First-principles data

- Ge/GaAs heterojunction, strained to Ge (110): HSE06 with spin–orbit coupling (remark: this method failed a lab check: barrier for electrons) ΔE_c (GaAs relative to Ge) 0.00791 eV; vs measured: the interface of GaAs with Ge: conduction band offset 0.15 eV (in size, 298 K, current-voltage)
- Si₁₋ₓSnₓ (x = 0.125)/Si heterojunction, strained to Si₀.₈₇₅Ge₀.₁₂₅ (001): HSE06 with spin–orbit coupling ΔE_c (Si relative to Si₀.₈₇₅Sn₀.₁₂₅) -0.0445 eV, ΔE_v (Si₀.₈₇₅Sn₀.₁₂₅ relative to Si) 0.432 eV, calculated E_g(Si₀.₈₇₅Sn₀.₁₂₅) 0.660 eV, calculated E_g(Si) 1.05 eV
- Al0.6875Ga0.3125N/AlN on In0.0625Al0.9375N(0001): HSE06 with spin–orbit coupling ΔE_c (AlN relative to Al₀.₆₈₇₅Ga₀.₃₁₂₅N) 0.557 eV, calculated E_g(Al₀.₆₈₇₅Ga₀.₃₁₂₅N) 4.74 eV, calculated E_g(AlN) 5.45 eV
- InₓGa₁₋ₓAs (x = 0.375)/Al₀.₆₈₇₅Ga₀.₃₁₂₅As₀.₆₂₅P₀.₃₇₅ heterojunction, strained to In₀.₁₂₅Ga₀.₈₇₅As (001): HSE06 with spin–orbit coupling ΔE_c (Al₀.₆₈₇₅Ga₀.₃₁₂₅As₀.₆₂₅P₀.₃₇₅ relative to In₀.₃₇₅Ga₀.₆₂₅As) 0.460 eV, ΔE_v (In₀.₃₇₅Ga₀.₆₂₅As relative to Al₀.₆₈₇₅Ga₀.₃₁₂₅As₀.₆₂₅P₀.₃₇₅) 0.558 eV, calculated E_g(In₀.₃₇₅Ga₀.₆₂₅As) 0.792 eV, calculated E_g(Al₀.₆₈₇₅Ga₀.₃₁₂₅As₀.₆₂₅P₀.₃₇₅) 1.81 eV
- In₀.₇₅Ga₀.₂₅As₀.₈₁₂₅Sb₀.₁₈₇₅/In₀.₂₅Al₀.₇₅As₀.₂₅Sb₀.₇₅ heterojunction, strained to InAs (001): HSE06 with spin–orbit coupling ΔE_c (In₀.₂₅Al₀.₇₅As₀.₂₅Sb₀.₇₅ relative to In₀.₇₅Ga₀.₂₅As₀.₈₁₂₅Sb₀.₁₈₇₅) 1.31 eV, ΔE_v (In₀.₇₅Ga₀.₂₅As₀.₈₁₂₅Sb₀.₁₈₇₅ relative to In₀.₂₅Al₀.₇₅As₀.₂₅Sb₀.₇₅) -0.0183 eV, calculated E_g(In₀.₇₅Ga₀.₂₅As₀.₈₁₂₅Sb₀.₁₈₇₅) 0.164 eV, calculated E_g(In₀.₂₅Al₀.₇₅As₀.₂₅Sb₀.₇₅) 1.46 eV
- GaAs₁₋ₓPₓ (x = 0.1875)/In₀.₁₈₇₅Al₀.₇₅Ga₀.₀₆₂₅P heterojunction, strained to GaAs (001): HSE06 with spin–orbit coupling ΔE_c (In₀.₁₈₇₅Al₀.₇₅Ga₀.₀₆₂₅P relative to GaAs₀.₈₁₂₅P₀.₁₈₇₅) -0.219 eV, ΔE_v (GaAs₀.₈₁₂₅P₀.₁₈₇₅ relative to In₀.₁₈₇₅Al₀.₇₅Ga₀.₀₆₂₅P) 0.759 eV, calculated E_g(GaAs₀.₈₁₂₅P₀.₁₈₇₅) 1.46 eV, calculated E_g(In₀.₁₈₇₅Al₀.₇₅Ga₀.₀₆₂₅P) 2.00 eV
- Ge/Si heterojunction, strained to Si₀.₇₁₈₇₅Ge₀.₂₈₁₂₅ (001): HSE06 with spin–orbit coupling ΔE_c (Si relative to Ge) -0.568 eV, ΔE_v (Ge relative to Si) 0.907 eV, calculated E_g(Ge) 0.600 eV, calculated E_g(Si) 0.940 eV; vs measured: the interface of Si with Ge: conduction band offset 0.26 eV (in size, capacitance-voltage), valence band offset 0.2 eV (Ge's edge is the higher, (111) face, thin Ge overlayer on (111) Si, varies with sample preparation, probably not pseudomorphic, photoemission spectroscopy)
- ZnₓCd₁₋ₓSe (x = 0.5625)/MgSe heterojunction, strained to Zn₀.₆₂₅Cd₀.₃₇₅Se (001): HSE06 with spin–orbit coupling ΔE_c (MgSe relative to Zn₀.₅₆₂₅Cd₀.₄₃₇₅Se) 0.881 eV, ΔE_v (Zn₀.₅₆₂₅Cd₀.₄₃₇₅Se relative to MgSe) 0.858 eV, calculated E_g(Zn₀.₅₆₂₅Cd₀.₄₃₇₅Se) 1.80 eV, calculated E_g(MgSe) 3.54 eV
- InₓGa₁₋ₓAs (x = 0.125)/InₓAl₁₋ₓP (x = 0.5) heterojunction, strained to In₀.₁₂₅Ga₀.₈₇₅As (001): HSE06 with spin–orbit coupling ΔE_c (In₀.₅Al₀.₅P relative to In₀.₁₂₅Ga₀.₈₇₅As) 0.332 eV, ΔE_v (In₀.₁₂₅Ga₀.₈₇₅As relative to In₀.₅Al₀.₅P) 0.755 eV, calculated E_g(In₀.₁₂₅Ga₀.₈₇₅As) 1.05 eV, calculated E_g(In₀.₅Al₀.₅P) 2.14 eV
- InₓGa₁₋ₓAs (x = 0.5)/AlAs heterojunction, strained to In₀.₂₅Al₀.₇₅As (110): HSE06 with spin–orbit coupling ΔE_c (AlAs relative to In₀.₅Ga₀.₅As) 0.544 eV, ΔE_v (In₀.₅Ga₀.₅As relative to AlAs) 0.611 eV, calculated E_g(In₀.₅Ga₀.₅As) 0.756 eV, calculated E_g(AlAs) 1.91 eV
- In₀.₃₁₂₅Ga₀.₆₈₇₅As₀.₁₂₅Sb₀.₈₇₅/In₀.₀₆₂₅Al₀.₉₃₇₅As₀.₃₇₅Sb₀.₆₂₅ heterojunction, strained to GaSb (001): HSE06 with spin–orbit coupling ΔE_c (In₀.₀₆₂₅Al₀.₉₃₇₅As₀.₃₇₅Sb₀.₆₂₅ relative to In₀.₃₁₂₅Ga₀.₆₈₇₅As₀.₁₂₅Sb₀.₈₇₅) 0.499 eV, ΔE_v (In₀.₃₁₂₅Ga₀.₆₈₇₅As₀.₁₂₅Sb₀.₈₇₅ relative to In₀.₀₆₂₅Al₀.₉₃₇₅As₀.₃₇₅Sb₀.₆₂₅) 0.539 eV, calculated E_g(In₀.₃₁₂₅Ga₀.₆₈₇₅As₀.₁₂₅Sb₀.₈₇₅) 0.333 eV, calculated E_g(In₀.₀₆₂₅Al₀.₉₃₇₅As₀.₃₇₅Sb₀.₆₂₅) 1.37 eV
- InAs/Al0.5Ga0.5As0.375Sb0.625 on InP(001): HSE06 with spin–orbit coupling ΔE_c (Al₀.₅Ga₀.₅As₀.₃₇₅Sb₀.₆₂₅ relative to InAs) 1.21 eV, ΔE_v (InAs relative to Al₀.₅Ga₀.₅As₀.₃₇₅Sb₀.₆₂₅) -0.186 eV, calculated E_g(InAs) 0.319 eV, calculated E_g(Al₀.₅Ga₀.₅As₀.₃₇₅Sb₀.₆₂₅) 1.34 eV
- In0.3125Ga0.6875As/In0.125Ga0.875As on In0.25Al0.75As(001): HSE06 with spin–orbit coupling ΔE_c (In₀.₁₂₅Ga₀.₈₇₅As relative to In₀.₃₁₂₅Ga₀.₆₈₇₅As) 0.124 eV, ΔE_v (In₀.₃₁₂₅Ga₀.₆₈₇₅As relative to In₀.₁₂₅Ga₀.₈₇₅As) -0.0224 eV, calculated E_g(In₀.₃₁₂₅Ga₀.₆₈₇₅As) 0.801 eV, calculated E_g(In₀.₁₂₅Ga₀.₈₇₅As) 0.903 eV
- ZnₓCd₁₋ₓSe (x = 0.4375)/Zn₀.₃₁₂₅Cd₀.₂₅Mg₀.₄₃₇₅Se heterojunction, strained to InP (001): HSE06 with spin–orbit coupling ΔE_c (Zn₀.₃₁₂₅Cd₀.₂₅Mg₀.₄₃₇₅Se relative to Zn₀.₄₃₇₅Cd₀.₅₆₂₅Se) 0.444 eV, ΔE_v (Zn₀.₄₃₇₅Cd₀.₅₆₂₅Se relative to Zn₀.₃₁₂₅Cd₀.₂₅Mg₀.₄₃₇₅Se) 0.350 eV, calculated E_g(Zn₀.₄₃₇₅Cd₀.₅₆₂₅Se) 1.68 eV, calculated E_g(Zn₀.₃₁₂₅Cd₀.₂₅Mg₀.₄₃₇₅Se) 2.48 eV
- Ge/Hg₀.₂₅Zn₀.₇₅S₀.₅Te₀.₅ heterojunction, strained to GaAs₀.₈₁₂₅Sb₀.₁₈₇₅ (110): HSE06 with spin–orbit coupling (remark: this method failed a lab check: barrier for electrons) ΔE_c (Hg₀.₂₅Zn₀.₇₅S₀.₅Te₀.₅ relative to Ge) 0.251 eV
- GaSb/In₀.₆₂₅Al₀.₁₂₅Ga₀.₂₅As heterojunction, strained to In₀.₅₅Ga₀.₄₅As (001): HSE06 with spin–orbit coupling ΔE_c (In₀.₆₂₅Al₀.₁₂₅Ga₀.₂₅As relative to GaSb) -0.799 eV, ΔE_v (GaSb relative to In₀.₆₂₅Al₀.₁₂₅Ga₀.₂₅As) 0.878 eV, calculated E_g(GaSb) 0.650 eV, calculated E_g(In₀.₆₂₅Al₀.₁₂₅Ga₀.₂₅As) 0.729 eV